First-principles data

transition-state theory on HSE06-D3(BJ)//r²SCAN+rVV10 gives RuO4 adsorbed on a full inhibitor layer of octylphosphonic acid (bound by OctPO3H2 + OH* → PC8H18O3* + H2O; 0.7 per nm²) on methylated amorphous SiO2 (a model of SiOCH), with 2.8 Si-CH3 and 1.4 OH per nm² (1.45 nm² cell, gas at 10 Pa) (remark: not checked against measurements; one patch of a glass that a learned potential made; the slab may have a lower form; with estimated vibrations) a base-10 logarithm of the equilibrium fractional coverage of the intact adsorbate at 250 °C, without reactions of -7.5.